Crystal  Symmetry  Theory  Calculated band gap [eV]  lab value
ordered ZnTe0.5Se0.5  #160  r2SCAN+rVV10  1.03  ZnTe0.5Se0.5 (alloy, F-43m): band gap 2.12 eV